## MgO (Fm-3m), C–vacancy pair moving on the O sublattice, path: the lowest for long-range travel, charge -2
DFT-r2SCAN results
remark: a rival form or path lies close; not checked against measurements
migration barrier at a hydrostatic volume change of -1.5%: 4.829 eV
migration barrier at a hydrostatic volume change of +1.5%: 4.571 eV
migration barrier at -2% biaxial strain in the (001) plane in the most favourable orientation: 4.806 eV
migration barrier at +2% biaxial strain in the (001) plane in the most favourable orientation: 4.292 eV
migration barrier at -1% strain under uniaxial stress along [110] in the most favourable orientation: 4.687 eV
migration barrier at +1% strain under uniaxial stress along [110] in the most favourable orientation: 4.480 eV

## anatase TiO2 (I41/amd), S migration by the vacancy mechanism, path: the lowest for long-range travel, on O's site, paired with a vacancy of O, charge +2
DFT-r2SCAN results
remark: a rival form or path lies close; not checked against measurements
migration barrier at a hydrostatic volume change of -1.5%: 2.078 eV
migration barrier at a hydrostatic volume change of +1.5%: 1.938 eV
migration barrier at -2% biaxial strain in the (001) plane: 1.878 eV
migration barrier at +2% biaxial strain in the (001) plane: 2.050 eV
migration barrier at -1% strain under uniaxial stress along [100] in the most favourable orientation: 1.933 eV
migration barrier at +1% strain under uniaxial stress along [100] in the most favourable orientation: 1.990 eV